## PrPtGa2 (Cmcm), (112) surface
r2SCAN meta-GGA results
surface energy: 1.16 J/m2

## rhombohedral Re3 V2 W3 Zr4 (R-3m), (01-12) slab
r2SCAN meta-GGA results
surface energy: 3.17 J/m2